DFT results

GGA-PBEsol gives Ag3Ba2Ge2In2Li [No. 25] a reflectance R at λ = 589 nm of 54.40 %, a refractive index at 589 nm of 1.763, a 589 nm extinction coefficient of 2.798, a refractive index at 193 nm of 0.946 and a 193 nm extinction coefficient of 1.715.

GGA-PBEsol gives Ag4AuSn [C2/m] a reflectance R at λ = 589 nm of 74.06 %, a refractive index at 589 nm of 1.470, a 589 nm extinction coefficient of 4.071, a refractive index at 193 nm of 1.200 and a 193 nm extinction coefficient of 1.517.

WC predicts that Ta at the Y position (TaY) in AlB2-type B2Y (substituted fraction x = 1/8) has a reflectance R at λ = 589 nm of 35.59 %, a refractive index at 589 nm of 2.912, a 589 nm extinction coefficient of 1.668, a refractive index at 193 nm of 2.373 and a 193 nm extinction coefficient of 1.635.

MS0 predicts that Sc at the Hf position (ScHf) in Al4HfTa [No. 216] (substituted fraction x = 1/4) has a reflectance R at λ = 589 nm of 56.58 %, a refractive index at 589 nm of 4.159, a 589 nm extinction coefficient of 3.420, a refractive index at 193 nm of 1.389 and a 193 nm extinction coefficient of 2.738.

GGA-PBEsol predicts that RuV5 [No. 65] (remark: doubtful: two programs disagree under PBEsol) has a reflectance R at λ = 589 nm of 56.44 %, a refractive index at 589 nm of 3.392, a 589 nm extinction coefficient of 3.444, a refractive index at 193 nm of 0.996 and a 193 nm extinction coefficient of 2.297.

r²SCAN predicts that O at the N position (ON) (next to 3 In and 1 Sc) in AlIn3N6Sc2 [No. 157] (with 5.56% oxygen) has a reflectance R at λ = 589 nm of 14.91 %, a refractive index at 589 nm of 2.256, a refractive index at 193 nm of 2.145 and a 193 nm extinction coefficient of 1.793.

N12 predicts that AgBr2Cl2Cs2Li [No. 25] has a reflectance R at λ = 589 nm of 8.567 %, a refractive index at 589 nm of 1.828, a 589 nm extinction coefficient of 0.000, a refractive index at 193 nm of 2.451 and a 193 nm extinction coefficient of 0.557.

GGA-PBEsol predicts that HfZrTiN2 [Cm] has a reflectance R at λ = 589 nm of 50.13 %, a refractive index at 589 nm of 2.821, a refractive index at 193 nm of 2.037 and a 193 nm extinction coefficient of 1.734.